Computed values

compound & case & method & remark & result \\
\hline
reaction Ru(dmbd)(CO)3* + O* → Ru(dmbd)(CO)2* + CO2* on Ru(10-15) & dmbd: 2,3-dimethylbutadiene & harmonic transition-state theory on optB88-vdW//rev-vdW-DF2 & the same calculation in rev-vdW-DF2 missed its lab check on barriers; the barrier may be far too high, as the path may not begin at the reactant's lowest pose; only an estimate, as no saddle converged & log10 of the forward rate constant in s⁻¹ at 200 °C, per site at unit coverages -1.2; log10 of the forward rate constant in s⁻¹ at 300 °C, per site at unit coverages 1.4; log10 of the forward rate constant in s⁻¹ at 400 °C, per site at unit coverages 3.2 \\
elementary step HCHO* → HCO* + H* on CH$_2$CHCH$_2$-covered Mo(110) with 2.7 preadsorbed CH$_2$CHCH$_2$ per nm² & periodic surface cell of 1.12 square nanometres & harmonic transition-state theory on r2SCAN+rVV10//rev-vdW-DF2 & the same calculation in rev-vdW-DF2 missed its lab check on clean surfaces' barriers & log₁₀ of the forward rate constant k$_f$ (s⁻¹) at 200 °C 8.9; log₁₀ of the forward rate constant k$_f$ (s⁻¹) at 300 °C 9.7; log₁₀ of the forward rate constant k$_f$ (s⁻¹) at 400 °C 10.2; 300 °C reverse rate constant per site at unit coverages, log10(k/s⁻¹) 2.6 \\
elementary step CH$_3$CH(CH$_3$)NH* + * → CH$_3$CH(CH$_3$)N* + H* on NiAl(100) with Al termination & - & harmonic transition-state theory on rev-vdW-DF2 & this method missed its lab check on barriers & log₁₀ of the forward rate constant k$_f$ (s⁻¹) at 200 °C 2.6; log₁₀ of the forward rate constant k$_f$ (s⁻¹) at 300 °C 4.5; log₁₀ of the forward rate constant k$_f$ (s⁻¹) at 400 °C 5.9; 300 °C reverse rate constant per site at unit coverages, log10(k/s⁻¹) 5.1 \\
the reaction CuCl* → Cu* + Cl* on Al-terminated θ-CuAl2(001) precovered with 5.5 Cu per nm² & 1.46 nm² cell & harmonic transition-state theory on optB88-vdW//rev-vdW-DF2 & the same calculation in rev-vdW-DF2 missed its lab check on clean surfaces' barriers; an adsorbed state may be short-lived; the layer has a lower arrangement that the search missed; the surface itself rearranges; the layer rearranges into a lower form than its reference; a lower path, on which other bonds change too, may exist & log₁₀ of the forward rate constant k$_f$ (s⁻¹) at 200 °C 10.1; log₁₀ of the forward rate constant k$_f$ (s⁻¹) at 300 °C 10.5; log₁₀ of the forward rate constant k$_f$ (s⁻¹) at 400 °C 10.8 \\
reaction SiH$_4$* + F* → SiH$_3$* + HF* on Si/Ti-terminated C54-TiSi$_2$(131) (axes a < b < c) & - & harmonic transition-state theory on rev-vdW-DF2 & this method missed its lab check on barriers; a lower path, on which other bonds change too, may exist & log10 of the forward rate constant in s⁻¹ at 200 °C, per site at unit coverages -6.5; log10 of the forward rate constant in s⁻¹ at 300 °C, per site at unit coverages -3.1; log10 of the forward rate constant in s⁻¹ at 400 °C, per site at unit coverages -0.7; 300 °C reverse rate constant per site at unit coverages, log10(k/s⁻¹) 4.4 \\
Ir(c-CH$_2$CH$_2$CHCHCH$_2$CHCHCH)* → Ir* + c-CH$_2$CH$_2$CHCHCH$_2$CHCHCH* on Ir(100) & - & harmonic transition-state theory on RPBE//rev-vdW-DF2 & DFT didn't follow the whole path & log₁₀ of the forward rate constant k$_f$ (s⁻¹) at 200 °C -2.2; log₁₀ of the forward rate constant k$_f$ (s⁻¹) at 300 °C 0.3; log₁₀ of the forward rate constant k$_f$ (s⁻¹) at 400 °C 2.0; 300 °C reverse rate constant per site at unit coverages, log10(k/s⁻¹) 5.1 \\
reaction Rh(EtCp)(chd)* → Rh(EtCp)* + chd* on Rh(211) precovered with 1.1 (EtCp) per nm² & 1.78 nm² cell, chd: 1,3-cyclohexadiene & harmonic transition-state theory on RPBE//rev-vdW-DF2 & an adsorbate's ring lies on the surface, and has nearly left its metal; DFT didn't follow the whole path; may be too fast, as any rise to the separated fragments isn't counted; the reactant is unbound in this method, so this means little & log₁₀ of the forward rate constant k$_f$ (s⁻¹) at 200 °C 13.0; log₁₀ of the forward rate constant k$_f$ (s⁻¹) at 300 °C 13.1; log₁₀ of the forward rate constant k$_f$ (s⁻¹) at 400 °C 13.1 \\
dissociation of adsorbed SiH$_3$Cl to adsorbed SiH$_2$Cl and H on Sc/Si-terminated ScSi(010) (unit cell with c < a < b) & - & harmonic transition-state theory on rev-vdW-DF2 & this method missed its lab check on barriers; a lower path, on which other bonds change too, may exist; it probably has a faster way to split; only an estimate, as no saddle converged & log₁₀ of the forward rate constant k$_f$ (s⁻¹) at 200 °C 8.9; log₁₀ of the forward rate constant k$_f$ (s⁻¹) at 300 °C 9.6; log₁₀ of the forward rate constant k$_f$ (s⁻¹) at 400 °C 10.1; 300 °C reverse rate constant per site at unit coverages, log10(k/s⁻¹) 4.0; log10 of the reaction probability per gas-surface collision at 300 °C 0.0 \\
the reaction Hf(N(CH3)2)(NH3)(Cp)* → Hf(HN(CH3)2)(NH2)(Cp)* on Hf/N-terminated HfN(100) & - & harmonic transition-state theory on optB88-vdW//rev-vdW-DF2 & the same calculation in rev-vdW-DF2 missed its lab check on barriers; only an estimate, as no saddle converged & log₁₀ of the forward rate constant k$_f$ (s⁻¹) at 200 °C 0.4; log₁₀ of the forward rate constant k$_f$ (s⁻¹) at 300 °C 2.7; log₁₀ of the forward rate constant k$_f$ (s⁻¹) at 400 °C 4.3; log10(k$_{rev}$/s⁻¹) at 300 °C 1.6 \\
reaction Mo(C6H6)2* → Mo(C6H6)* + C6H6* on Si-terminated tetragonal MoSi2(112) precovered with 1.2 C6H6 per nm² & periodic surface cell of 1.65 square nanometres & harmonic transition-state theory on RPBE//rev-vdW-DF2 & an adsorbed state may be short-lived; the path may rise further; only an estimate, as no saddle converged; may be too fast, as any rise to the separated fragments isn't counted; the reactant is unbound in this method, so this means little & log₁₀ of the forward rate constant k$_f$ (s⁻¹) at 200 °C 10.2; log₁₀ of the forward rate constant k$_f$ (s⁻¹) at 300 °C 10.5; log₁₀ of the forward rate constant k$_f$ (s⁻¹) at 400 °C 10.7 \\
the reaction Mo(NH3)(PF3)3* → Mo(PF3)3* + NH3* on Mo/N-terminated β-Mo2N(001) & - & harmonic transition-state theory on optB88-vdW//rev-vdW-DF2 & the same calculation in rev-vdW-DF2 missed its lab check on barriers & log₁₀ of the forward rate constant k$_f$ (s⁻¹) at 200 °C 12.9; log₁₀ of the forward rate constant k$_f$ (s⁻¹) at 300 °C 13.0; log₁₀ of the forward rate constant k$_f$ (s⁻¹) at 400 °C 13.0 \\
SiCl$_2$* → SiCl* + Cl* on O-precovered Co/Si-terminated CoSi(100) (10.2 O/nm²) & periodic surface cell of 1.17 square nanometres & harmonic transition-state theory on optB88-vdW//rev-vdW-DF2 & the same calculation in rev-vdW-DF2 missed its lab check on clean surfaces' barriers; the surface itself rearranges; the layer rearranges into a lower form than its reference; the saddle has no imaginary mode on a rigid slab; counts from the reactant's rearranged layer; may include a further rebuilding of the surface & log₁₀ of the forward rate constant k$_f$ (s⁻¹) at 200 °C 12.5; log₁₀ of the forward rate constant k$_f$ (s⁻¹) at 300 °C 12.5; log₁₀ of the forward rate constant k$_f$ (s⁻¹) at 400 °C 12.5 \\
dissociation of adsorbed Si$_3$H$_8$ into adsorbed SiH$_3$SiH$_2$ and SiH$_3$ on the Si-terminated (112) surface of tetragonal WSi$_2$ carrying 14.5 Si adatoms per nm² & periodic surface cell of 1.24 square nanometres & harmonic transition-state theory on r2SCAN+rVV10//rev-vdW-DF2 & the same calculation in rev-vdW-DF2 missed its lab check on clean surfaces' barriers; the surface itself rearranges; the layer rearranges into a lower form than its reference; an adsorbed state may be short-lived; the search may have missed a lower arrangement of the layer & log₁₀ of the forward rate constant k$_f$ (s⁻¹) at 200 °C 1.4; log₁₀ of the forward rate constant k$_f$ (s⁻¹) at 300 °C 3.1; log₁₀ of the forward rate constant k$_f$ (s⁻¹) at 400 °C 4.4 \\
reaction SiCl$_4$* → SiCl$_3$* + Cl* on Si-terminated NbSi$_2$(10$\bar{1}$2) precovered with 3.3 N(CH$_3$)$_2$ per nm² & periodic surface cell of 1.53 square nanometres & harmonic transition-state theory on RPBE//rev-vdW-DF2 & the search may have missed a lower arrangement of the layer; may be too fast, as any rise to the separated fragments isn't counted; the reactant is unbound in this method, so this means little & log₁₀ of the forward rate constant k$_f$ (s⁻¹) at 200 °C -6.7; log₁₀ of the forward rate constant k$_f$ (s⁻¹) at 300 °C -3.4; log₁₀ of the forward rate constant k$_f$ (s⁻¹) at 400 °C -1.2 \\
surface dissociation step Al(CH$_3$)$_3$F* + * → Al(CH$_3$)$_3$* + F* on Al/Ru-terminated RuAl(110) & - & harmonic transition-state theory on optB88-vdW//rev-vdW-DF2 & the same calculation in rev-vdW-DF2 missed its lab check on barriers; a bond is so stretched that an adsorbate may be little more than its pieces; only an estimate, as no saddle converged & log₁₀ of the forward rate constant k$_f$ (s⁻¹) at 200 °C 10.2; log₁₀ of the forward rate constant k$_f$ (s⁻¹) at 300 °C 10.6; log₁₀ of the forward rate constant k$_f$ (s⁻¹) at 400 °C 10.9 \\
reaction Pt(CH3)(Cp)* → Pt(CH3)* + (Cp)* on Pt(111) & - & harmonic transition-state theory on r2SCAN+rVV10//rev-vdW-DF2 & the same calculation in rev-vdW-DF2 missed its lab check on barriers; an adsorbate's ring lies on the surface, and has nearly left its metal; the saddle has no imaginary mode on a rigid slab & log₁₀ of the forward rate constant k$_f$ (s⁻¹) at 200 °C 8.7; log₁₀ of the forward rate constant k$_f$ (s⁻¹) at 300 °C 9.5; log₁₀ of the forward rate constant k$_f$ (s⁻¹) at 400 °C 10.2 \\
the reaction HMe-amd* → Me-amd* + H* on Al-terminated Ni2Al3(10-11) & HMe-amd: N,N'-dimethylacetamidine, Me-amd: N,N'-dimethylacetamidinate & harmonic transition-state theory on r2SCAN+rVV10//rev-vdW-DF2 & the same calculation in rev-vdW-DF2 missed its lab check on barriers & log₁₀ of the forward rate constant k$_f$ (s⁻¹) at 200 °C 3.2; log₁₀ of the forward rate constant k$_f$ (s⁻¹) at 300 °C 5.1; log₁₀ of the forward rate constant k$_f$ (s⁻¹) at 400 °C 6.5; 300 °C reverse rate constant per site at unit coverages, log10(k/s⁻¹) -2.5; log10 of the reaction probability per gas-surface collision at 300 °C 0.0 \\
the reaction CHCHC* → CHC* + CH* on Al/Cu-terminated η2-CuAl(001) (axes b < c < a) & - & harmonic transition-state theory on rev-vdW-DF2 & this method missed its lab check on barriers; the surface itself rearranges; a much lower path may exist & log₁₀ of the forward rate constant k$_f$ (s⁻¹) at 200 °C -3.4; log₁₀ of the forward rate constant k$_f$ (s⁻¹) at 300 °C -0.5; log₁₀ of the forward rate constant k$_f$ (s⁻¹) at 400 °C 1.5; 300 °C reverse rate constant per site at unit coverages, log10(k/s⁻¹) 2.2 \\
*CH$_3$N(CH$_3$)CHCH$_2$ decomposition to *N(CH$_3$)$_2$ + *CH$_2$CH over the Ni/Si-terminated (010) facet of NiSi (lattice constants b < a < c) & - & harmonic transition-state theory on rev-vdW-DF2 & this method missed its lab check on barriers & log₁₀ of the forward rate constant k$_f$ (s⁻¹) at 200 °C 5.5; log₁₀ of the forward rate constant k$_f$ (s⁻¹) at 300 °C 6.9; log₁₀ of the forward rate constant k$_f$ (s⁻¹) at 400 °C 8.0; 300 °C reverse rate constant per site at unit coverages, log10(k/s⁻¹) 2.1; log10 of the reaction probability per gas-surface collision at 300 °C 0.0 \\